First-principles data

Crystal & Symmetry & System & Method & Remark & Result & experiment \\
\hline
AgCu2Al & Pmmn & (100) surface, 12.9 Å film & r2SCAN+SOC & - & density of states within about 0.2 eV of the Fermi level 0.368 states/eV per atom & - \\
FeAl & Imma & (001) surface, 16.3 Å film & r2SCAN & - & work function 4.4 eV & - \\
monoclinic ordered HfS$_{1.5}$Te$_{0.5}$ & C2/m, No. 12 & freestanding sheet, 2-layer slab & HISS+SOC & - & calculated smallest direct gap 0.853 eV & - \\
orthorhombic Ba$_{8}$Cu$_{5}$AuZn$_{2}$ & Fmm2, No. 42 & - & PET-OMAD-S (machine-learned potential) & doubtful: it relaxed to a cell whose proportions differ from the given one's by over 8% & elastic Debye temperature 135.3 K & - \\
ZnGeO$_{3}$ ilmenite & - & Re$_{\mathrm{Zn}}$ center, 1 out of 8 & PBEsol & doubtful: the moment doesn't fit the electron count, so bands are partly filled on this k-mesh & net spin moment of the cell 1.518 μB; largest spin moment on one atom 0.920 μB & - \\
tetragonal Zn$_{2}$TiO$_{4}$ & P4$_{3}$22, No. 95 & Ta$_{\mathrm{Ti}}$ center, 1 out of 4 & HSE06 & - & calculated widest gap near the Fermi level 2.942 eV; calculated gap between filled and empty levels 0.890 eV; net spin moment of the cell 1 μB; largest spin moment on one atom 0.650 μB & undoped Zn2TiO4 (cubic inverse spinel, Fd-3m): optical gap = 3.56 eV (direct Tauc plot, phase assigned within multiphase powder, diffuse reflectance Tauc plot) \\
Au3Ag4 & C2/m & (001) surface, 12.5 Å film & PET-OMat-S (machine-learned potential) & - & surface energy 0.7 J/m2 & - \\
InAl2P2Sb & I-4m2 & (100) surface, 6.2 Å film & HSE06 & - & ionization energy 5.2 eV & - \\